Ta at the Σ11 (113)[1$\bar{1}$0] symmetric tilt grain boundary of fcc Rh, one segregated atom for every 0.84 nm² of boundary by RPBE (remark: the same calculation in r2SCAN missed its lab check) => segregation energy at the most stable site, relative to a substitutional site in bulk Rh (negative = favorable segregation) -0.02 eV